DFT results

Crystal; Case; Theory; Remark; Result
aniline adsorbed on hydroxylated monoclinic HfO2(001), with 7.6 bridging OH per nm²; coverage 0.95 × 10¹⁴ cm⁻², molecular state; r2SCAN+rVV10; -; "net atoms-in-molecules (Bader) charge on the adsorbate 0.07 e; shift in the local vacuum level above the surface upon adsorption -0.61 eV"
cyclic CCCH2CH2CH(O)CHCH2CH2 adsorbed on the Ir(211) surface; -; rev-vdW-DF2; -; "net QTAIM charge on the adsorbate -0.71 e; work function shift on adsorption at 1 adsorbate per 1.09 nm² -0.98 eV; upper end of the adsorbate's harmonic vibrational spectrum 2989 cm-1"
CH2CH(CH)O_ads on rhodium (211); -; rev-vdW-DF2; -; "net QTAIM charge on the adsorbate -0.71 e; work function shift on adsorption at 1 adsorbate per 1.07 nm² -0.32 eV; upper end of the adsorbate's harmonic vibrational spectrum 2977 cm-1"
Cp adsorbed on Co/Si-terminated CoSi(100); -; rev-vdW-DF2; -; "net QTAIM charge on the adsorbate -0.57 e; work function shift on adsorption at 1 adsorbate per 1.17 nm² -0.31 eV; upper end of the adsorbate's harmonic vibrational spectrum 3121 cm-1"
SiBr surface species on tetragonal MoSi2(110) with Mo and Si in the outermost layer; -; rev-vdW-DF2; some starts fell apart, so it may be short-lived; "net QTAIM charge on the adsorbate -0.26 e; work function shift on adsorption at 1 adsorbate per 1.25 nm² 0.27 eV; upper end of the adsorbate's harmonic vibrational spectrum 306 cm-1"
HCHO adsorbed on Ru(0001) precovered with 1.9 (EtCp) per nm²; 1.59 nm² cell; rev-vdW-DF2; -; "net QTAIM charge on the adsorbate -0.69 e; ΔΦ (after minus before adsorption) 0.01 eV; upper end of the adsorbate's harmonic vibrational spectrum 2923 cm-1"
SiMe3(NMe2) adsorbed on Si(111), with one Cl on each top Si atom; coverage 0.87 × 10¹⁴ cm⁻², molecular state; r2SCAN+rVV10; -; "net atoms-in-molecules (Bader) charge on the adsorbate 0.04 e; shift in the local vacuum level above the surface upon adsorption -0.18 eV"
CH4/(2×1)-O/Mo(110) with half a monolayer of threefold-site O; coverage 0.89 × 10¹⁴ cm⁻², molecular state; r2SCAN+rVV10; -; "net atoms-in-molecules (Bader) charge on the adsorbate -0.01 e; change in surface work function due to the adsorbate -0.13 eV"
CCCCC adsorbed on Si-terminated Mo3Si(110); -; rev-vdW-DF2; -; "net QTAIM charge on the adsorbate -4.15 e; work function shift on adsorption at 1 adsorbate per 1.35 nm² 0.06 eV; upper end of the adsorbate's harmonic vibrational spectrum 1566 cm-1"
adsorbed SiH3 on clean RuAl(110); coverage 1.00 × 10¹⁴ cm⁻², molecular state; r2SCAN+rVV10; "partly dissociated, with a bond stretched by over 18%; at best metastable, as a reacted form is lower in r2SCAN+rVV10"; "net atoms-in-molecules (Bader) charge on the adsorbate -0.34 e; change in surface work function due to the adsorbate 0.11 eV; modulus of the adsorbate's Hirshfeld-projected spin magnetic moment 0.00 Bohr magnetons"
SiHI on the Si-terminated (10-12) surface of TaSi2; -; rev-vdW-DF2; -; "net QTAIM charge on the adsorbate -0.44 e; work function shift on adsorption at 1 adsorbate per 1.53 nm² 0.03 eV; upper end of the adsorbate's harmonic vibrational spectrum 1451 cm-1"
atomic S adsorbed on bare cubic TaN(100), distorted; 0.65/nm² coverage; r2SCAN+rVV10; "the thin slab distorts; the surface is metastable, as it has a lower form"; "net atoms-in-molecules (Bader) charge on the adsorbate -0.83 e; change in surface work function due to the adsorbate 0.51 eV; modulus of the adsorbate's Hirshfeld-projected spin magnetic moment 0.00 Bohr magnetons"
CH2OH adsorbed on Al/Ni-terminated NiAl(110); -; rev-vdW-DF2; -; "net QTAIM charge on the adsorbate -0.49 e; work function shift on adsorption at 1 adsorbate per 0.94 nm² -0.67 eV; upper end of the adsorbate's harmonic vibrational spectrum 3581 cm-1"
(2,4-dimethylpentadienyl)(ethylcyclopentadienyl)ruthenium adsorbed on TiN(111), with a full layer of NH in the places of the next N; coverage 1.08 per nm², intact; r2SCAN+rVV10; an idealized termination; "net atoms-in-molecules (Bader) charge on the adsorbate -0.01 e; change in surface work function due to the adsorbate -0.34 eV"
Co(CH3C(O)CHC(CH2)O)/CoAl(110) (Al/Co termination); -; rev-vdW-DF2; -; "net QTAIM charge on the adsorbate -1.35 e; work function shift on adsorption at 1 adsorbate per 0.91 nm² -0.47 eV; upper end of the adsorbate's harmonic vibrational spectrum 3085 cm-1"
MgCp2 adsorbed on Ge(100)-(2×1), with one H on each dimer atom; coverage 0.78 × 10¹⁴ cm⁻², molecular state; r2SCAN+rVV10; -; "net atoms-in-molecules (Bader) charge on the adsorbate -0.01 e; shift in the local vacuum level above the surface upon adsorption -0.15 eV"